Calculated properties

Task: estimate the revTPSS result for rhombohedral AgCs$_2$Br [No. 160] (remark: doubtful: it includes the strain energy of another functional's geometry).
Answer: formation enthalpy -0.8 eV/atom